First-principles data

With PBE0-D3(BJ) on r2SCAN+rVV10 geometries, we obtain for one Ne atom in amorphous-phase MgSiO3 (at one cell's lowest site, centred 2.51 Å from the nearest atom of the undisturbed glass, closest contact Ne to Mg 2.49 Å) (remark: not checked against measurements; a learned potential made the glass; bonds of the glass change) an incorporation energy relative to the isolated gas species (negative if bound) of 0.00 eV.